8-monolayer-thick WSe2 film with AbA BcB CaC AbA BcB CaC AbA BcB stacking order, sites lettered from the bottom, anions in capitals | r2SCAN+rVV10 | distance between neighboring atomic planes at the interface of layers 7 and 8 from the bottom: 3.281 angstrom
H_i in a-In-Zn-O (In:Zn = 1:2), Fermi level at the conduction band minimum, against ½H2 | HISS (remark: a learned potential made the glass; not checked against measurements) | sample-to-sample standard deviation of the lowest-energy-site formation energy, charge state +1: 0.14 eV | SD over samples of E_f at the most stable site (q = -1, hydride only at q = -1): 0.14 eV